Task: estimate the HSE06 result for O-deficient site (V_O) with 2 H added, close to the a-Al$_2$O$_3$/a-InGa$_3$Zn$_2$O$_8$ interface (0.8 Å into the amorphous InGa3Zn2O8 from interface 2) (remark: one site in one model; one charge is only metastable; the glass itself may hold the carrier; the passivant doesn't stay bonded at the defect; an unsure charge correction; this method missed its lab check).
Answer: (+4/+2) charge transition level above the a-InGa$_3$Zn$_2$O$_8$ VBM 3.01 eV

Task: estimate the HSE06 result for interstitial H near the interface of amorphous HfO2 on amorphous InGa3Zn2O8 (4.9 Å into the amorphous InGa3Zn2O8 from interface 1, bonded to 1 O at charge +1, bonded to 1 Ga + 1 Zn at charge -1) (remark: one site in one model; one charge is only metastable; the glass itself may hold the carrier; its depth differs with its charge; this method missed its lab check).
Answer: (+1/-1) charge transition level above the a-InGa$_3$Zn$_2$O$_8$ VBM 3.78 eV, thermodynamic transition level (+1/-1), energy below the conduction band minimum of amorphous InGa$_3$Zn$_2$O$_8$ -0.92 eV, (+1/-1) charge transition level above the a-HfO$_2$ VBM 3.37 eV and thermodynamic transition level (+1/-1), energy below the conduction band minimum of amorphous HfO$_2$ 2.18 eV